First-principles data

We ran r²SCAN on YMgCo2Ni2 in Imm2 and found that its free-carrier plasma frequency is 3.32 eV, its root-mean-square Fermi velocity is 3.79 ×10⁵ m/s, its resistivity–mean free path product (ρλ) is 19.7 ×10⁻¹⁶ Ω m², its ωp,min is 3.13 eV, its maximum Drude plasma frequency is 3.52 eV and its product of bulk resistivity and mean free path (ρ0λ) along the optimal axis is 16.5 ×10⁻¹⁶ Ω m².

When La2Pd4Ge3Sb in P-4m2 is calculated with r²SCAN, the free-carrier plasma frequency is 4.31 eV, the root-mean-square Fermi velocity is 5.11 ×10⁵ m/s, the resistivity–mean free path product (ρλ) is 14.1 ×10⁻¹⁶ Ω m², the ωp,min is 2.95 eV, the maximum Drude plasma frequency is 4.85 eV and the product of bulk resistivity and mean free path (ρ0λ) along the optimal axis is 11.5 ×10⁻¹⁶ Ω m².

When Ni4AlSi in C2/m is calculated with r²SCAN, the free-carrier plasma frequency is 5.78 eV, the root-mean-square Fermi velocity is 5.02 ×10⁵ m/s, the resistivity–mean free path product (ρλ) is 7.70 ×10⁻¹⁶ Ω m², the ωp,min is 5.49 eV, the maximum Drude plasma frequency is 5.94 eV and the product of bulk resistivity and mean free path (ρ0λ) along the optimal axis is 6.91 ×10⁻¹⁶ Ω m².

When Mg2Pd6Cu in P42/mnm is calculated with r²SCAN, the free-carrier plasma frequency is 4.24 eV, the root-mean-square Fermi velocity is 7.36 ×10⁵ m/s, the resistivity–mean free path product (ρλ) is 20.5 ×10⁻¹⁶ Ω m², the ωp,min is 2.87 eV, the maximum Drude plasma frequency is 4.77 eV and the product of bulk resistivity and mean free path (ρ0λ) along the optimal axis is 16.3 ×10⁻¹⁶ Ω m².